omega-Zr (P6/mmm) | PBEsol | density of states within about 0.4 eV of the Fermi level 1.047 states/eV per atom
In (Im-3m) | PBE (remark: doubtful) | density of states within about 0.4 eV of the Fermi level 0.561 states/eV per atom
Ti$_3$NbCN$_3$ (R3m, No. 160) | PBEsol | density of states within about 0.4 eV of the Fermi level 0.376 states/eV per atom
BaSn$_5$ (P6/mmm, No. 191), Ge incorporated on the Sn sublattice (Ge$_{Sn}$) (4-fold site), 20% Ge-doped | WC | density of states within about 0.4 eV of the Fermi level 0.472 states/eV per atom
TaWMoAsP$_2$ (Cm, No. 8) | RPBE | density of states within about 0.4 eV of the Fermi level 0.415 states/eV per atom
Ti$_2$TaWN$_2$ (P4mm, No. 99), neutral vacant Ti site (Va$_{Ti}$) (site 1 of 2), 24-atom simulation cell | PBEsol | density of states within about 0.4 eV of the Fermi level 0.763 states/eV per atom
MoRu (P-6m2) | rev-vdW-DF2 | density of states within about 0.4 eV of the Fermi level 0.950 states/eV per atom
SrMg$_2$ (P6$_3$/mmc, No. 194), neutral vacant Sr site (Va$_{Sr}$), 36-atom simulation cell | AM05 | density of states within about 0.4 eV of the Fermi level 0.706 states/eV per atom
Sn$_2$Pb$_3$Si$_3$ (P3m1, No. 156) | LDA | density of states within about 0.4 eV of the Fermi level 0.158 states/eV per atom
TaNbC2 (C2/m), Mo substituting for Nb, 25% Mo | PBEsol | density of states within about 0.4 eV of the Fermi level 0.321 states/eV per atom
ScRh$_3$B (R$\bar{3}$m, No. 166) | optB88-vdW | density of states within about 0.4 eV of the Fermi level 0.529 states/eV per atom
V$_6$CoNi (Pm$\bar{3}$, No. 200) | PBEsol | density of states within about 0.4 eV of the Fermi level 1.085 states/eV per atom